[RPBE] Cu at the (10-13)[1-210] symmetric tilt grain boundary in hcp Ru, GB solute coverage = 1.5 atoms nm⁻² (remark: the same calculation in r2SCAN missed its lab check): segregation energy at the most stable site, relative to the most stable site in bulk Ru (negative = bound) = -0.56 eV